When a Zn atom (bonded to 5 O at 1.97 to 2.23 Å) in amorphous In-Ga-Zn-O (In:Ga:Zn = 2:1:2) (non-defective cell, melt-quench realization 6) is calculated with HSE06 on r2SCAN geometries (remark: such values missed their lab check; a learned potential made the glass), the QCC C_Q for Zn-67 is -19.7 MHz.
We ran LAK on r2SCAN geometries on a Zn atom (bonded to 4 O; 3.02 Å from the defect) at an O vacancy (charge 0; the missing O was bonded to 4 Zn; nearest metals Zn at 1.6 Å, Zn at 1.9 Å, Zn at 1.9 Å, Zn at 3.0 Å and In at 3.6 Å) in amorphous In-Ga-Zn-O (In:Ga:Zn = 1:1:4) (remark: such values missed their lab check; a learned potential made the glass) and found that its QCC C_Q for Zn-67 is 30.9 MHz.
When a Zn atom (bonded to 4 O; 2.83 Å from the defect) at an O vacancy holding one H (charge +1; as H on metal; the missing O was bonded to 2 In and 1 Zn; nearest metals Zn at 2.0 Å, In at 2.1 Å, In at 2.5 Å, Zn at 2.8 Å and Zn at 3.2 Å) in amorphous In-Zn-O with In:Zn = 1:5 is calculated with HSE06 on r2SCAN geometries (remark: such values missed their lab check; a learned potential made the glass), the QCC C_Q for Zn-67 is 15.1 MHz.
When a Zn atom (bonded to 5 O; to 4 O without the defect; 2.62 Å from the defect) at interstitial H (charge -1; as a hydroxyl; nearest metals Zn at 2.5 Å, Zn at 2.6 Å, In at 2.7 Å, In at 2.8 Å and In at 2.9 Å) in amorphous In-Zn-O with In:Zn = 2:1 is calculated with HSE06 on r2SCAN geometries (remark: such values missed their lab check; a learned potential made the glass; metals trap two of the electrons, and in HSE06 such forms are almost never as stable as charge +1; includes a lasting rearrangement of the glass), the QCC C_Q for Zn-67 is -33.9 MHz.
When a Zn atom (bonded to 3 O and 1 H; to 4 O without the defect; 1.73 Å from the defect) at an O vacancy with one H 2.2 Å away (charge -1; as H on metal; the missing O was bonded to 1 Ga and 3 Zn; the metals nearest to the vacant site are Ga at 1.5 Å, Zn at 1.7 Å, Zn at 1.8 Å, Zn at 2.0 Å and Ga at 3.3 Å) in amorphous Ga-Zn-O with Ga:Zn = 1:1 is calculated with r2SCAN meta-GGA (remark: such values missed their lab check; a learned potential made the glass; metals trap two of the electrons), the QCC C_Q for Zn-67 is -11.0 MHz and the electric field gradient asymmetry parameter is 0.63.
When a Zn atom (bonded to 5 O; to 4 O without the defect; 3.74 Å from the defect) at an O vacancy holding one H (charge +1; as H on metal; the missing O was bonded to 1 Ga and 3 Zn; nearest metals Ga at 1.7 Å, Zn at 2.0 Å, Zn at 2.1 Å, Zn at 2.6 Å and Zn at 3.4 Å) in amorphous In-Ga-Zn oxide (In:Ga:Zn = 1:3:6) is calculated with LAK on r2SCAN geometries (remark: such values missed their lab check; a learned potential made the glass), the QCC C_Q for Zn-67 is 14.5 MHz.
When a Zn atom (bonded to 4 O; 3.85 Å from the defect) at interstitial H (charge -1; as H on metal; nearest metals Zn at 1.6 Å, Zn at 1.7 Å, Zn at 2.8 Å, Zn at 3.1 Å and Zn at 3.2 Å) in amorphous In-Zn-O with In:Zn = 1:3 is calculated with r2SCAN meta-GGA (remark: such values missed their lab check; a learned potential made the glass; usually not the lowest form at this charge; includes a lasting rearrangement of the glass; the sign means little, as η is near 1), the QCC C_Q for Zn-67 is 14.6 MHz and the electric field gradient asymmetry parameter is 0.92.
When a Zn atom (bonded to 4 O; 3.91 Å from the defect) at interstitial H (charge +1; as a hydroxyl; nearest metals Ga at 2.4 Å, Zn at 2.4 Å, Zn at 2.5 Å, Zn at 2.9 Å and Zn at 3.0 Å) in amorphous Ga-Zn-O with Ga:Zn = 1:2 is calculated with LAK on r2SCAN geometries (remark: such values missed their lab check; a learned potential made the glass; includes a lasting rearrangement of the glass), the QCC C_Q for Zn-67 is 28.8 MHz.
We ran r2SCAN meta-GGA on a Zn atom (bonded to 4 O at 1.93 to 2.02 Å) in amorphous In-Zn-O with In:Zn = 1:2 (non-defective cell, melt-quench realization 4) (remark: such values missed their lab check; a learned potential made the glass) and found that its QCC C_Q for Zn-67 is 13.6 MHz and its electric field gradient asymmetry parameter is 0.47.
We ran LAK on r2SCAN geometries on a Zn atom (bonded to 4 O; 3.88 Å from the defect) at an O vacancy (charge 0; the missing O was bonded to 1 Ga and 3 Zn; nearest metals Ga at 1.4 Å, Zn at 1.7 Å, Zn at 2.0 Å, Zn at 2.3 Å and Zn at 3.4 Å) in amorphous Ga-Zn oxide (Ga:Zn = 1:5) (remark: such values missed their lab check; a learned potential made the glass) and found that its QCC C_Q for Zn-67 is -18.6 MHz.
We ran LAK on r2SCAN geometries on a Zn atom (bonded to 4 O; 3.11 Å from the defect) at interstitial H (charge +1; as a hydroxyl; nearest metals In at 2.6 Å, In at 2.7 Å, In at 2.7 Å, Ga at 2.8 Å and In at 3.0 Å) in amorphous In-Ga-Zn-O (In:Ga:Zn = 3:2:1) (remark: such values missed their lab check; a learned potential made the glass) and found that its QCC C_Q for Zn-67 is 18.1 MHz.
When a Zn atom (bonded to 3 O at 1.82 to 1.97 Å) in amorphous In-Ga-Zn-O (In:Ga:Zn = 1:3:2) (non-defective cell, melt-quench realization 8) is calculated with r2SCAN meta-GGA (remark: such values missed their lab check; a learned potential made the glass), the QCC C_Q for Zn-67 is 46.1 MHz and the electric field gradient asymmetry parameter is 0.80.
When a Zn atom (bonded to 4 O; 2.54 Å from the defect) at interstitial H (charge +1; as a hydroxyl; nearest metals Ga at 2.4 Å, Zn at 2.5 Å, Zn at 2.6 Å, Ga at 2.7 Å and Ga at 3.0 Å) in amorphous Ga-Zn oxide (Ga:Zn = 2:1) is calculated with r2SCAN meta-GGA (remark: such values missed their lab check; a learned potential made the glass; includes a lasting rearrangement of the glass), the QCC C_Q for Zn-67 is 22.0 MHz and the electric field gradient asymmetry parameter is 0.57.
We ran HSE06 on r2SCAN geometries on a Zn atom (bonded to 4 O at 1.94 to 2.20 Å) in amorphous In-Ga-Zn-O (In:Ga:Zn = 1:1:2) (non-defective cell, melt-quench realization 7) (remark: such values missed their lab check; a learned potential made the glass) and found that its QCC C_Q for Zn-67 is 30.3 MHz.
When a Zn atom (neighbours O at 2.02, 2.05, 2.07, 2.11 and 2.42 Å; H at 1.85 Å; nearest metal Ga at 2.82 Å; 1.85 Å from the defect) at interstitial H (charge -1; as H on metal; nearest metals Zn at 1.9 Å, Ga at 2.0 Å, In at 2.1 Å, In at 3.1 Å and In at 3.1 Å) in amorphous In-Ga-Zn-O (In:Ga:Zn = 10:1:1) is calculated with HSE06 on r2SCAN geometries (remark: such values missed their lab check; a learned potential made the glass; usually not the lowest form at this charge), the QCC C_Q for Zn-67 is 17.2 MHz and the electric field gradient asymmetry parameter is 0.68.
When a Zn atom (bonded to 4 O; 3.34 Å from the defect) at interstitial H (charge -1; as H on metal; nearest metals Ga at 1.5 Å, Ga at 2.7 Å, Ga at 2.8 Å, Ga at 3.2 Å and Zn at 3.3 Å) in a-InGaZnO4 at a low density of 5.53 g/cm³ is calculated with LAK on r2SCAN geometries (remark: such values missed their lab check; a learned potential made the glass; usually not the lowest form at this charge; includes a lasting rearrangement of the glass), the QCC C_Q for Zn-67 is -20.3 MHz.